| crystal | symmetry | system | method | remark | formation enthalpy [eV] |
|---|---|---|---|---|---|
| Zr3N2 | Immm | neutral nitrogen vacancy (VN), 35-atom supercell, Zr-rich conditions | LDA | doubtful: it includes the strain energy of another functional's geometry | 0.29 |